Task: estimate the DFT-PBEsol result for a free-standing 2D crystal of sodium niobium chloride NaNbCl6 (in-plane strain: +1.5%, biaxial).
Answer: lowest optical phonon at the zone centre (negative if imaginary) 20.04 cm⁻¹

Task: estimate the DFT-PBE result for α-LiAlO2 [R-3m] (at 6 GPa).
Answer: lowest optical phonon at the zone centre (negative if imaginary) 273.2 cm⁻¹, mean electronic relative permittivity 3.086, long-wavelength refractive index (mean over directions) 1.757 and birefringence (extraordinary less ordinary index) -0.054
In experiments on LiAlO2 (orthorhombic, Pna21) at ambient pressure, the refractive index is 1.615 (at 589 nm, greatest principal value).

Task: estimate the SevenNet-0 (machine-learned potential) result for Cd2SSe [P-6m2].
Answer: lowest optical phonon at the zone centre (negative if imaginary) 49.39 cm⁻¹

Task: estimate the GFN1-xTB (tight binding) result for Al4P3As [R3m].
Answer: lowest optical phonon at the zone centre (negative if imaginary) 55.46 cm⁻¹

Task: estimate the SevenNet-l3i5+D3(BJ) (machine-learned potential) result for Mg2TiHfO6 [R3].
Answer: lowest optical phonon at the zone centre (negative if imaginary) 160.8 cm⁻¹

Task: estimate the DFT-PBEsol result for MoTa2 intermetallic [P-3m1] (in the unit cell of NbTa2).
Answer: lowest optical phonon at the zone centre (negative if imaginary) 115.0 cm⁻¹

Q: What does vdW-DF-cx give for the copper tin oxide CuSnO2 [P4mm] (remark: doubtful: it relaxed to a cell whose proportions differ from the given one's by over 8%)?
A: The lowest optical phonon at the zone centre (negative if imaginary) is 148.8 cm⁻¹.

Q: What does EAM (force field) give for γ-TiCu [P4/nmm] (at 8 GPa)?
A: The lowest optical phonon at the zone centre (negative if imaginary) is 184.5 cm⁻¹.

Task: estimate the SevenNet-0 (machine-learned potential) result for the strontium calcium iron oxide Sr2CaFeO4 [Pmmm].
Answer: lowest optical phonon at the zone centre (negative if imaginary) -196.2 cm⁻¹

Q: What does DFT-PBEsol give for the silver copper sulfide AgCuS [Cmcm] (remark: doubtful: it relaxed to a cell whose proportions differ from the given one's by over 8%)?
A: The lowest optical phonon at the zone centre (negative if imaginary) is 22.23 cm⁻¹.

Q: What does SCAN give for AuAl intermetallic [Fd-3m]?
A: The lowest optical phonon at the zone centre (negative if imaginary) is 47.43 cm⁻¹.

Q: What does DFT-PBEsol give for 3C-SiC [F-43m] (-2.4% uniaxial strain along [001])?
A: The lowest optical phonon at the zone centre (negative if imaginary) is 790.6 cm⁻¹, the mean electronic relative permittivity is 7.053, the long-wavelength refractive index (mean over directions) is 2.656 and the birefringence (extraordinary less ordinary index) is -0.021.
Measurements on unstrained SiC (3C, F-43m) find an electronic permittivity of 6.38 (infrared transmission). Measurements on unstrained SiC (cubic, F-43m) find a refractive index of 2.65 (at 589 nm). Measurements on unstrained SiC (phase not stated) find a size of the birefringence of 0.043 (single crystal, at 589 nm).